Formula & Space group & System & Theory & Remark & Result \\
\hline
alpha-quartz SiO2(0001) bearing 9.7 geminal silanol groups per square nanometer & - & C atom (in C12H33HfN4; bonded to 3 H and C; C-C 1.53 Å; one of 3 alike) of reacted Hf(NEtMe)4 (turned into C12H33HfN4 (with H from the slab, on O)), coverage 0.70 per nm² & r2SCAN ΔSCF on r2SCAN+rVV10 geometries & its lab check passed, but had no case like this; other products may be lower & core-level C 1s binding energy (from the vacuum level of the adsorbate-free surface, calibrated to one measured line) 290.01 eV \\
CCCC* → 2 C2* on Ir(111) & - & - & r2SCAN+rVV10//rev-vdW-DF2 & not checked against measurements & reaction energy (each species adsorbed separately) -0.11 eV \\
w-GaN:In with In at 33.3% of cation sites & - & (0001) film at 0% biaxial strain, one quasi-random Ga32In16N48 cell & r2SCAN+rVV10 & not checked against measurements & longitudinal sound speed along c at open circuit 7.19 km/s \\
BaMg2Si2 & I4/mmm & r2SCAN structure & HSE06 + Boltzmann transport with a constant mean free path & the same calculation in r2SCAN missed its lab check & apparent carrier density from the size of the mean Hall coefficient at 295 K 0.318 ×10²² cm⁻³; Hall mobility at 295 K per nm of mean free path 2.67 cm²/(V s) \\
gaseous MoSF2⁻ & - & quartet, anion of: difluorosulfidomolybdenum & ωB97X-D3(BJ) & - & zero-point energy 0.131 eV \\
missing zirconium atom on the L12 Al3Zr(100) surface terminated by a mixed aluminum–zirconium layer & - & ideal cut, lowest-energy termination & r²SCAN & this method missed its lab check on pure metals' adatoms; may include the magnetism of the slab's underside; uses lower magnetic states in which it wasn't relaxed & migration barrier 3.07 eV; activation energy of diffusion, formation plus migration (stoichiometric crystal at 300 °C) 3.70 eV \\
reaction 14/3 WSi2(s) + W((CH3)3CN)2(N(CH3)2)2(g) → Si3N4(s) + 19/3 SiC(s) + 17/3 WC(s) + 15 H2(g) & - & - & rev-vdW-DF2 & this method missed its lab check, putting depositions too far uphill & electronic reaction energy -4.78 eV; reaction free energy with each gas at 1 bar (200 °C) -15.00 eV; reaction free energy with each gas at 1 bar (300 °C) -16.43 eV; reaction free energy with each gas at 1 bar (400 °C) -17.90 eV \\
Ni(CO)3(ads) → Ni(CO)2(ads) + CO(ads) on NiSi(010) (Ni–Si termination, axis order b < a < c) & - & - & rev-vdW-DF2 & this method missed its lab check & activation barrier from the adsorbed reactant 0.14 eV \\
gaseous Ga(C5Me5)Me⁻ & - & rearranged, anion of: methyl(pentamethylcyclopentadienyl)gallium & ωB97M-V//ωB97X-D3(BJ) & - & ground-state spin multiplicity 1 \\
a-InGaZnO (In:Ga:Zn = 2:2:1) & - & O atom (bonded to 2 Ga and 1 Zn; 3.03 Å from the defect) at interstitial H (charge +1; as a hydroxyl; nearest metals Ga at 2.3 Å, Zn at 2.6 Å, Ga at 2.9 Å, In at 3.1 Å and Ga at 3.2 Å) & r²SCAN & such values missed their lab check; a learned potential made the glass; includes a lasting rearrangement of the glass & quadrupole coupling C_Q of ¹⁷O 5.38 MHz; field-gradient asymmetry η 0.20 \\
a-Ga2O3 & - & Ga atom (with a share of the trapped electrons; neighbours O at 1.90, 1.94, 2.07 and 2.34 Å; nearest metal Ga at 2.46 Å; 1.66 Å from the defect) at an O vacancy (charge 0; the missing O was bonded to 3 Ga; nearest metals Ga at 1.1 Å, Ga at 1.7 Å, Ga at 2.6 Å, Ga at 3.1 Å and Ga at 3.5 Å) & LAK ΔSCF on r2SCAN geometries & not checked against measurements; a learned potential made the glass & core-level Ga 2p binding-energy shift (relative to its element's mean in the defect-free film) 0.04 eV \\
the gas-phase dissociative ionization e⁻ + SiMe3Et → SiMe2Et + CH3⁺ + 2 e⁻ & - & - & ωB97M-V//ωB97X-D3(BJ) & not checked against measurements & thermochemical threshold energy at 0 K 13.76 eV \\
gas-phase dissociation iPr-fmd → (CH3)2CHNCNCH(CH3)2 + H & - & parent molecule: the neutral radical of the N,N'-diisopropylformamidinato ligand & CCSD(T)//ωB97X-D3(BJ) & not checked against measurements & bond dissociation energy at 0 K 1.44 eV \\
fcc Ni & - & O interstitial (O_i), in the lowest form on its migration path & GGA-PBEsol & - & local moment on the solute 0.1 μB; change in the total moment from the defect -0.8 μB \\
a-Ta2O5 slab with 4.7 surface OH per nm² & - & reaction [C2H3O2]* + MoO2Cl2 → Cl* + [C2H3O2]MoO2Cl* at a full inhibitor layer of acetic acid (bound by AcOH + OH* → C2H3O2* + H2O; 3.9 per nm²), less one molecule per cell,, 1.27 nm² cell, gas at 10 Pa & transition-state theory on r2SCAN+rVV10 & not checked against measurements; in the adsorbed product the ligand only bridges to the surface; one patch of a glass that a learned potential made; the product can fall back, so it assumes a further step that takes 1 s; the slab has a lower form; with estimated vibrations & log10 of the net rate per site in s⁻¹, ignoring competing reactions (250 °C) -5.1; log10 of the net rate per site in s⁻¹, ignoring competing reactions (400 °C) -4.9; log10 of the net rate per site in s⁻¹, ignoring competing reactions (550 °C) -6.5 \\
the gas-phase dissociative ionization e⁻ + RuCl(OH) → Ru(OH) + Cl⁺ + 2 e⁻ & - & - & ωB97M-V//ωB97X-D3(BJ) & not checked against measurements & thermochemical threshold energy at 0 K 17.11 eV \\